DFT results

Formula	Space group	Case	Functional	Remark	Result
SnSiO4	P4122	-	PBEsol+D3(BJ)	doubtful	hole effective mass (harmonic mean over directions) 2.622 mₑ
Gd3In5O12	Ia-3d	-	HSE12s	-	calculated band gap 3.66 eV
CsB3S5	P1	[100] axis strained uniaxially by +3%	DFT-HSE06	-	calculated band gap 3.54 eV
Pb4SSe3	Cmmm	-	PET-OMAD-S (machine-learned potential)	-	E_form -0.53 eV/atom
Zr4Ir2Co	R-3m	-	DFT-PBEsol	-	net magnetic moment μ 0.13 μ_B/atom
Ag8Pb	I4/mmm	-	vdW-DF2	-	mean atomic volume 21.7 Å³/atom
Sc6In2CN	P4/mmm	shear strain of +2.25% between the [110] and [001] directions	MACE-MPA-0 (machine-learned potential)	-	energy relative to the unstrained structure 2.681 meV per atom; shearing stress 2.079 GPa
Mg2SeS	P-4m2	[100] axis strained uniaxially by -1%	DD-r²SCANH	-	calculated E_g^dir 4.694 eV
VRuCoAg	Pmmm	-	PET-OMat-S (machine-learned potential)	-	bulk modulus 182 GPa
C14H8Se2	P2_1/c	-1% (100) biaxial strain	TASK	-	electron effective mass 2.43 mₑ
C4H8N2O2Te	P-1	-	HSE06+D3	doubtful	electron effective mass 3.17 mₑ
antiperovskite La3InN	-	+1.5% (001) biaxial strain	AM05	-	DOS near E_F (about ±0.2 eV) 0.525 states/eV per atom; energy relative to the unstrained structure 5.711 meV per atom; average of the two in-plane principal stresses (tension taken as positive) 2.263 GPa
HfZrNb2Ga2	P4/nmm	-	MS2	-	DOS near E_F (about ±0.4 eV) 0.762 states/eV per atom
MoFe3Te4	P-43m	-	MACE-MPA-0 (machine-learned potential)	-	mean atomic volume 25.5 Å³/atom
Cu2HfP2	P-3m1	-	DFT-HSE06	-	DOS near E_F (about ±0.2 eV) 0.077 states/eV per atom
BeZnTe2	P-4m2	+1.5% (001) biaxial strain	WC	-	calculated E_g^dir 1.929 eV
AgH4C2N3O2	P21/c	-	rVV10	-	E_form -0.42 eV/atom
ZrCuAl	Imma	ε = +3% along [010], all other strain components zero	DFT-r2SCAN	-	mean nearest-neighbour (NN) spacing 2.717 Å; smallest first-neighbour distance of copper 2.557 Å; longest Cu bond length in the first coordination shell 2.595 Å
Xe	P6_3/mmc	-	r²SCAN+D3(BJ)-ATM+SOC	-	hole effective mass (harmonic mean over directions) 1.452 mₑ
ZnN6	C2	+0.8% (010) biaxial strain	DFT-PBEsol	doubtful	electron effective mass 1.30 mₑ
Cu2Ag7	P-31m	under 12 GPa	DFT-r2SCAN	-	DOS near E_F (about ±0.2 eV) 0.217 states/eV per atom
Mg2PbH6	P-31m	-	DFT-HSE06	-	calculated band gap 1.42 eV
CoMn	P3m1	+2.4% biaxial strain in the (10-10) plane	TPSS	-	DOS near E_F (about ±0.2 eV) 1.139 states/eV per atom; ⟨v_F⟩ 2.750 10⁵ m/s; spin polarization around the Fermi energy -18.65 %; largest single-site spin moment (m_max) 1.610 μ_B
TaC	P6_3/mmc	-	DFT-r2SCAN	-	DOS near E_F (about ±0.2 eV) 0.406 states/eV per atom; ⟨v_F⟩ 6.571 10⁵ m/s
Ti15In6Bi2As	Fmmm	-	r²SCAN+D3(BJ)+SOC	doubtful: it includes the strain energy of another functional's geometry	E_form -0.28 eV/atom
NbWB2	Amm2	-	DFT-r2SCAN	-	mean atomic volume 10.8 Å³/atom
HgScAu	P6_3/mmc	-	DFT-HSE06	-	bulk modulus 98 GPa
NbW4Cr5	P4/mmm	-	DFT-HSE06	-	DOS near E_F (about ±0.2 eV) 0.476 states/eV per atom
CsKTeF6	P312	shear strain of +1.2% between the [0001] and [11-20] directions	DFT-r2SCAN	-	median photon energy hν for optical transitions 9.263 eV; energy relative to the unstrained structure 0.057 meV per atom; shearing stress 0.074 GPa
Pb5SnS5Se	Pm	-	PET-MAD-S 1.6 (machine-learned potential)	-	lowest ω_opt(Γ) (< 0 if imaginary) 28.03 cm-1
Nb2Pd4InGa	Pmmm	-	DFT-PBEsol	-	E_form -0.42 eV/atom
Rb2SnH5F	I4mm	-	SevenNet-0 (machine-learned potential)	-	mean atomic volume 18.1 Å³/atom